rev-vdW-DF2 predicts that Ta(N(CH3)2)(NH) adsorbed on N-terminated ε-TaN(10-11) has a shortest Ta–N bond length between adsorbate and surface of 2.26 Å, a d_min(Ta_ads-Ta_surf) of 2.77 Å, a shortest N–Ta bond length between adsorbate and surface of 2.06 Å, a Ta–C bond distance in the adsorbate of 2.60 Å, a Ta–H bond distance in the adsorbate of 2.17 Å and a C–H bond distance in the adsorbate of 1.15 Å.